Compound, Space group, System, Method, Remark, Result
CaF2(111), -, "reaction Ca* + 2 F* + C2H6(g) → Ca vacancy + CaF(C2H5)(g) + HF(g) at a top Ca atom (originally bonded to 7 F), 1.52 nm² cell", RPBE//r2SCAN+rVV10, r2SCAN+rVV10 missed its lab check on which materials etch, overall reaction energy per atom removed 7.62 eV
diffusion of the interstitial B along the (114)[1-10] symmetric tilt grain boundary in C11b WSi2, -, -, PBEsol, not checked against measurements, segregation energy from the same defect in bulk WSi2 (negative if bound) -1.87 eV
V_N near the interfaces of Si₃N₄ on polar-terminated Al₀.₂₅Ga₀.₇₅N, -, "d = 5.0 Å into a-Si₃N₄ from the metal-polar (0001) Al₀.₂₅Ga₀.₇₅N interface (#1), 3 Si nearest neighbours", r2SCAN, one site in one model; includes a wider rearrangement of the stack; the carrier is trapped on other atoms nearby; the same calculation in HSE06 missed its lab check, effective correlation energy U (charge +1) 1.72 eV
the aqueous oxidation of the Si-C bond of SiF3-CH2SiH3 (a cluster model of SiC or SiCO) by H2SO5, -, "3 further explicit waters, etchant at 1 mol/L, its parts already together, multistep oxidation", ωB97M-V/SMD//B3LYP-D4, this method missed its lab check, electronic energy of the reactant complex relative to the separated reactants -20.7 kJ/mol; electronic energy of the first transition state relative to the separated reactants (Si-O forms and H transfer) 10.7 kJ/mol; electronic energy of the intermediate relative to the separated reactants (adduct) 11.1 kJ/mol; electronic energy of the product complex relative to the separated reactants -364.2 kJ/mol
a-ZrO₂/a-SiO₂ stack, -, O atom (bonded to 3 Zr at 2.03 to 2.22 Å; 1.6 Å from the defect's centre; 1.9 Å into the amorphous ZrO2 from the interface) at an O vacancy (charge +2; 2.8 Å into the amorphous ZrO2 from the interface) in a stack, HSE06 ΔSCF, atoms' shifts narrowly missed their lab check; one small model of the interface; includes a wider rearrangement of the stack; atoms move off their sites, core-level O 1s binding-energy shift (relative to the same atom without the defect) 0.40 eV
Ge(110):H (1 H per top Ge), -, "etch step (*Ge)(*GeH)2Ge(CH3) + HF(g) → (*Ge)(*GeH)GeF(CH3) + *GeH2 (HF breaking the Ge-Ge chain bond), A_cell = 1.36 nm²", transition-state theory on rev-vdW-DF2//r2SCAN+rVV10, r2SCAN+rVV10 missed its lab check on barriers, "log10 of the rate of crossing the barrier in s⁻¹ (from the gas at 1 Torr, per free site, 25 °C) -25.7; log10 of the rate of crossing the barrier in s⁻¹ (from the gas at 1 Torr, per free site, 250 °C) -13.3; log10 of the rate of crossing the barrier in s⁻¹ (from the gas at 1 Torr, per free site, 600 °C) -6.6; log10 of the rate constant of crossing the barrier in s⁻¹ (from the adsorbed state, 25 °C) -19.4; log10 of the rate constant of crossing the barrier in s⁻¹ (from the adsorbed state, 250 °C) -5.9"
bixbyite In₂O₃, Ia3̄, "zinc-tin pair (Zn_In–Sn_In), charge state +1, total spin 1/2, In sites with CN = 6 (avg. In–O 2.19 Å) and CN = 6 (avg. 2.19 Å), point group ≈ C1", HSE06, "a lower, rearranged state exists", net spin on all the In atoms -0.03 electrons; net spin on all the O atoms 1.02 electrons; net spin on all the Sn atoms 0.00 electrons; net spin on all the Zn atoms 0.00 electrons
a-InZnO (In:Zn = 1:3), -, "O atom (neighbours Zn at 2.05 Å (which has 5 O), In at 2.13 Å (6 O), In at 2.14 Å (6 O), In at 2.28 Å (6 O); 2.55 Å from the defect) at an O vacancy holding one H (charge -1; as H on metal; the missing O was bonded to 1 In and 3 Zn; nearest metals Zn at 1.3 Å, In at 2.0 Å, Zn at 2.1 Å, Zn at 2.3 Å and Zn at 3.1 Å)", HSE06 on r2SCAN geometries, "such values missed their lab check; a learned potential made the glass; it may ionize in a larger cell; metals trap two of the electrons, and in HSE06 such forms are almost never as stable as charge +1", quadrupole coupling C_Q of ¹⁷O 2.75 MHz; field-gradient asymmetry η 0.54